monoclinic Al4 Ni3 [C2/m], (110) facet, 7.2 Å thick film
functional: PBEsol
average nearest-neighbor distance: 2.359 Å
slab thickness d between the centres of the outermost atoms: 5.507 Å
closest atom–atom distance: 2.340 Å

trigonal C1 Mo1 N1 Ta1 [P3m1], (11-20) facet, 8.8 Å thick film
functional: LDA
workfunction: 4.27 eV